Computed values

Calculations on an O atom (in Cl3H2Hf2O3; bonded to 2 Hf) of the adsorbed product of the step Hf-O-H* + HfCl4 → Hf-O-HfCl3* + HCl (earlier: HfCl4 binds at O-H and loses Cl as HCl, then H2O replaces the grafted group's Cl with OH, releasing HCl (three times)) on α-cristobalite SiO2(101) with 4.9 single silanols per nm² (coverage 0.61 per nm²) with HSE06 ΔSCF on r2SCAN+rVV10 geometries (remark: its lab check passed, but had no case like this; the product may have lower forms) yield a core-level O 1s binding energy (from the vacuum level of the adsorbate-free surface, calibrated to one measured line) of 536.42 eV and a core-level O 1s binding-energy shift (relative to the substrate's own line) of -1.53 eV.